| crystal | symmetry | method | transverse speed of sound in a polycrystal [km/s] | elastic Debye temperature [K] |
|---|---|---|---|---|
| RhPt2Cu | Pmmm | DFT-PBEsol | 2.332 | 325.0 |
| ordered Cd0.25Zn0.75Se0.75Te0.25 | Pmm2 | HISS+SOC | 2.179 | 246.5 |
| Cu4TiTe2S2 | Fmm2 | DFT-PBEsol | 2.390 | 294.7 |
| GaB4P4Sb | I-4 | DFT-PBEsol | 5.136 | 697.1 |
| TiSnSe4 | P2221 | DFT-PBEsol | 1.332 | 145.0 |
| La6N4SeS | C2/m | MACE-MPA-0 (machine-learned potential) | 2.654 | 318.5 |
| In3Ga2Al2Sb7 | I-4m2 | HISS | 2.453 | 258.2 |
| Ba3SrPd4Ag2 | C2 | PET-OMAD-S (machine-learned potential) | 1.649 | 188.0 |